Computed values

formula  system  functional  remark  result
a free-standing (001) film of 6 cation layers cut from monoclinic (P21/c) HfO2  with 2 HF taken up on each face per 26 Å² cell  PBEsol on r2SCAN+rVV10 geometries  not checked against measurements  γ_surf (mean of both faces, relative to the crystal and free HF at 0 K) -0.7 J/m²; total energy referenced to the bulk monoclinic (P21/c) crystal and isolated HF molecules at T = 0 K -189.9 meV per cation; integral adsorption energy per HF, starting from the uncovered film (negative for exothermic uptake) -1.968 eV
a free-standing (100) film of 6 cation layers cut from monoclinic (P21/c) ZrO2  with 1 NH3 taken up on each face per 28 Å² cell  r2SCAN on r2SCAN+rVV10 geometries  not checked against measurements  γ_surf (mean of both faces, relative to the crystal and free NH3 at 0 K) 0.9 J/m²; total energy referenced to the bulk monoclinic (P21/c) crystal and isolated NH₃ molecules at T = 0 K 257.6 meV per cation; integral adsorption energy per NH₃, starting from the uncovered film (negative for exothermic uptake) -1.446 eV